* amorphous ternary oxide containing indium and zinc in a mole ratio of 1 to 1, O atom (neighbours Zn at 2.05 Å (which has 4 O), Zn at 2.07 Å (4 O), In at 2.26 Å (6 O), In at 2.37 Å (6 O); 3.35 Å from the defect) at an O vacancy holding one H (charge -1; as H on metal; the missing O was bonded to 4 In; nearest metals In at 1.9 Å, In at 2.1 Å, In at 2.3 Å, In at 2.6 Å and Zn at 3.1 Å): LAK ΔSCF on r2SCAN geometries (remark: not checked against measurements; a learned potential made the glass; it may ionize in a larger cell; metals trap two of the electrons, and in HSE06 such forms are almost never as stable as charge +1; without the cell's charged background, about 0.2 eV higher per unit of positive charge) ΔBE(O 1s) relative to the O mean in the defect-free film -0.74 eV
* initially bare TiN(100), then modified (N replaced by 2 O: 2.8 per nm²), recoil ejection of TiO from the surface, kick along the outward normal to the group TiO as a whole, which has 3 Ti-N and 2 Ti-O bonds to the surface and whose Ti lies 1.64 Å below the highest atom, 0.71 nm² cell at 0 K, one trajectory after a recoil of 6.981 eV: r2SCAN molecular dynamics maximum attractive force on the departing TiO 3.58 eV/Å, TiO rise at max. force 0.930 Å, polar ejection angle θ of TiO at the moment of escape 0 degrees, E_trans,∥(TiO) on clearing the surface 0.00 eV, internal kinetic energy of TiO at the moment of escape 0.00 eV, slab kinetic energy at the moment of TiO escape 0.29 eV
* one Mg atom in Rh(100) (substitutional site, top surface layer): rev-vdW-DF2 height of Mg relative to the top atomic plane of the clean surface 0.33 Å, Mg off-centering distance 0.33 Å, r(Mg–nearest Rh) 2.78 Å, Bader net atomic charge Q(Mg) 1.40 e, max. host atom displacement 0.06 Å
* alpha-Al2O3 [R-3c], Os on Al's site, net spin 2 μB at charge +1 and 1 μB at charge 0: DFT-HSE06 (remark: such values missed their lab check) 0 K emission peak width (FWHM) for capture of a CBM electron by the +1 charge state 0.72 eV, emission linewidth at 0 K for hole capture by the 0 charge state 0.70 eV
* wurtzite GaN alloyed with La at 4.17% of the cation sites, zero stress, one Ga₄₆La₂N₄₈ SQS supercell, best unconstrained minimum-energy path found for switching 48 f.u.: HSE06 on r2SCAN+rVV10 geometries (remark: not checked against measurements) switching barrier Eb 97.6 meV per formula unit
* amorphous SiO2 with 4.1 OH per nm², carrying the product of O-H* + Mo(PhEt)2 → O-Mo(PhEt)(PhEt·H)*, H2 adsorbed, supercell area 1.45 nm², p_gas = 10 Pa: transition-state theory on optB88-vdW//r2SCAN+rVV10 (remark: not checked against measurements; one patch of a glass that a learned potential made; the precursor's own reaction is doubtful; the slab has a lower form) log10 of the equilibrium fractional coverage by the intact molecule at 250 °C, ignoring reactions -7.5
* Si-Cl cleavage by OH⁻(aq) in SiCl₃-Cl, associative pathway, 3 additional explicit waters, etchant concentration 1 mol/L: PBE0-D3(BJ)/SMD//B3LYP-D4 (remark: this method missed its lab check) Gibbs free energy barrier at 25 °C (largest rise from the reactants or any preceding minimum) 55.8 kJ mol⁻¹, log10 of the per-bond transition state theory rate in s⁻¹ at 25 °C in 1 M etchant 3.0
* zinc-blende Ge₀.₅Si₀.₅ [#216], germanium-site gold, ordered host, defect in charge state -1: r2SCAN + T-matrix (remark: not checked against measurements; rough, as its electronic state depends on the k-points; the real, disordered material conducts heat much less well; sensitive to a small gap between the defect's levels) frequency of resonant phonon scattering 1.6 THz